Within RPBE, the (110) surface of NiSi2 (Fm-3m) (11.5 Å film) is found to have a calculated band gap of 0.00 eV.
Within PBE0, Ga6Al5InAs3Sb9 (Cm) (remark: doubtful: it includes the strain energy of another functional's geometry) is found to have an energy of mixing from Ga2Al2AsSb3 and Ga2In2AsSb3 in the R3m structure of -4.873 meV/atom.
ordered PtSe$_{0.5}$Te$_{1.5}$ (Cm) was studied in PBE (remark: doubtful: it includes the strain energy of another functional's geometry), where its formation energy equals -0.36 eV per atom.
A neutral silicon-on-germanium antisite in ordered Si$_{0.5}$Ge$_{0.25}$Sn$_{0.25}$ (P3m1) (simulation box of 36 atoms) was studied in r2SCAN, where its density of states within about 0.4 eV of the Fermi level equals 0.047 states/eV per atom.
A lithium-for-cadmium substitution in ordered Cd$_{0.125}$Zn$_{0.875}$S (P3m1) (1 in every 4 substituted) was studied in PBE (remark: doubtful: the moment doesn't fit the electron count, so bands are partly filled on this k-mesh), where its net spin moment of the cell equals 0.534 μB and its largest spin moment on one atom equals 0.064 μB.
Within r2SCAN+rVV10, the (111) cobalt metal surface (Fd$\bar{3}$m) (film thickness 5.6 Å) (remark: doubtful: it includes the strain energy of another functional's geometry) is found to have a surface energy of 2.99 J/m². When Co (Fm-3m) is measured, the mean surface energy is 2.282 J/m² (high temperature, near melting point).
Within PBEsol, a neutral iron vacancy defect in niobium iron antimonide (F$\bar{4}$3m) (24 atoms per supercell, pure elements as reference) is found to have a formation energy of 3.03 eV.
Within LDA, RuIrO4 (P-421m) is found to have a formation energy of -1.40 eV per atom.
Within PBEsol, the (110) B2 rubidium iodide surface (film thickness 9.2 Å) is found to have an ionization potential of 4.92 eV. Experimentally, RbI (Fm-3m) has an ionisation energy of 7.3 eV (photoemission threshold).
MnVO$_{4}$ (Cmmm) was studied in PBE, where its formation energy equals -2.04 eV per atom.
Sb substituting for Se (next to 3 Mo) in NbMoSe4 (P-6m2) (25% Sb) was studied in LDA, where its density of states within about 0.4 eV of the Fermi level equals 0.721 states/eV per atom.
Within PBEsol, the (0001) hcp lutecium surface (film thickness 8.0 Å) is found to have a surface energy of 1.27 J/m².